Simulation summary

crystal  space group  case  functional  remark  result
alpha-alumina  #167  Cl_O–Ge_Al, charge -1, spin 1/2, about C1 symmetry, nucleus: O with 3 Al at 1.78 to 1.88 Å, 2.84 Å from the atom with the most spin  r2SCAN on HSE06 geometries  in a test radical the isotropic part was over 25% off the all-electron value  isotropic ¹⁷O hyperfine coupling a -24.4 MHz; axial ¹⁷O hyperfine coupling b (A∥ = a + 2b) -4.20 MHz
monoclinic zirconia  -  Ge_Zr–Nb_Zr, charge -2, spin 1/2, about C1 symmetry, nucleus: O with 3 Zr at 2.12 to 2.31 Å, 1 Nb at 2.18 Å and 1 O at 2.42 Å, 2.18 Å from the atom with the most spin  PBEsol on HSE06 geometries  -  isotropic ¹⁷O hyperfine coupling a 0.86 MHz; axial ¹⁷O hyperfine coupling b (A∥ = a + 2b) -3.60 MHz; quadrupole coupling eQVzz/h of ¹⁷O -1.35 MHz; net spin on the atom (in its Voronoi cell) 0.035 electrons
monoclinic hafnium oxide  -  Sc_Hf–Sn_Hf, charge 0, spin 1/2, about C1 symmetry, nucleus: O with 3 Hf at 2.04 to 2.19 Å, 2.69 Å from the atom with the most spin  r2SCAN on HSE06 geometries  in a test radical the isotropic part was over 25% off the all-electron value  isotropic ¹⁷O hyperfine coupling a -14.6 MHz; axial ¹⁷O hyperfine coupling b (A∥ = a + 2b) -12.8 MHz
HZO (HfZrO4)  #7  Ga_Hf–Y_Hf, polar orthorhombic phase, Hf and Zr in alternate (001) planes, charge -1, spin 1/2, about C1 symmetry, nucleus: O with 2 Hf at 2.05 to 2.14 Å and 1 Zr at 2.16 Å, 4.98 Å from the atom with the most spin  HSE06  a lower, rearranged state exists  isotropic ¹⁷O hyperfine coupling a -3.27 MHz; axial ¹⁷O hyperfine coupling b (A∥ = a + 2b) -3.26 MHz; quadrupole coupling eQVzz/h of ¹⁷O 1.32 MHz; field-gradient asymmetry η 0.49; net spin on the atom (in its Voronoi cell) 0.018 electrons; net s spin on the atom (in its PAW sphere) 0.001 electrons
alpha-quartz SiO2  P3221  S on O's site next to Sn on Si's site, charge -1, spin 1/2, about C1 symmetry, nucleus: O with 2 Si at 1.61 Å, 3.33 Å from the atom with the most spin  HSE06  -  isotropic ¹⁷O hyperfine coupling a -18.6 MHz; axial ¹⁷O hyperfine coupling b (A∥ = a + 2b) -1.72 MHz; quadrupole coupling eQVzz/h of ¹⁷O -5.45 MHz; field-gradient asymmetry η 0.22; net spin on the atom (in its Voronoi cell) 0.034 electrons; net s spin on the atom (in its PAW sphere) 0.002 electrons
bixbyite yttrium oxide  -  Ge_Y–O_i, charge 0, spin 1/2, on the Y site with 6 O at a mean 2.28 Å, about C1 symmetry, nucleus: O with 4 Y at 2.24 to 2.38 Å and 1 O at 2.56 Å, 2.56 Å from the atom with the most spin  HSE06  this charge is never the stable one  isotropic ¹⁷O hyperfine coupling a -13.8 MHz; axial ¹⁷O hyperfine coupling b (A∥ = a + 2b) -7.36 MHz; quadrupole coupling eQVzz/h of ¹⁷O -1.38 MHz; field-gradient asymmetry η 0.31; net spin on the atom (in its Voronoi cell) 0.040 electrons; net s spin on the atom (in its PAW sphere) 0.002 electrons
magnesium oxide (MgO)  -  Mn_Mg, charge 0, spin 5/2, about Oh symmetry, nucleus: O with 5 Mg at 2.06 to 2.11 Å and 1 Mn at 2.16 Å, 2.16 Å from the atom with the most spin, mean of 6 alike  PBEsol on HSE06 geometries  -  isotropic ¹⁷O hyperfine coupling a -8.98 MHz; axial ¹⁷O hyperfine coupling b (A∥ = a + 2b) -1.20 MHz; quadrupole coupling eQVzz/h of ¹⁷O -0.45 MHz; net spin on the atom (in its Voronoi cell) 0.079 electrons
beta-Ga2O3  C2/m  Mg on Ga's site next to Mg on Ga's site, charge 0, spin 1, on the Ga site with 4 O at a mean 1.84 Å and the Ga site with 6 O at a mean 2.00 Å, about C1 symmetry, nucleus: O with 3 Ga at 1.87 to 2.02 Å, 3.96 Å from the atom with the most spin  r2SCAN on HSE06 geometries  in a test radical the isotropic part was over 25% off the all-electron value  isotropic ¹⁷O hyperfine coupling a -30.4 MHz; axial ¹⁷O hyperfine coupling b (A∥ = a + 2b) -22.0 MHz
rutile germanium dioxide  -  Tc_Ge, charge +2, spin 1/2, about D2h symmetry, nucleus: O with 3 Ge at 1.88 to 1.93 Å, 3.33 Å from the atom with the most spin, mean of 4 alike  DD-PBE0 on HSE06 geometries  -  isotropic ¹⁷O hyperfine coupling a -0.47 MHz; axial ¹⁷O hyperfine coupling b (A∥ = a + 2b) -0.27 MHz; quadrupole coupling eQVzz/h of ¹⁷O 7.84 MHz; net spin on the atom (in its Voronoi cell) 0.000 electrons
rutile titanium dioxide  -  Al_Ti–F_O, charge +1, spin 1/2, about C1 symmetry, nucleus: O with 3 Ti at 1.93 to 1.98 Å, 2.74 Å from the atom with the most spin, mean of 2 alike  DD-PBE0 on HSE06 geometries  -  isotropic ¹⁷O hyperfine coupling a -2.85 MHz; axial ¹⁷O hyperfine coupling b (A∥ = a + 2b) -4.13 MHz; quadrupole coupling eQVzz/h of ¹⁷O 1.37 MHz; net spin on the atom (in its Voronoi cell) 0.023 electrons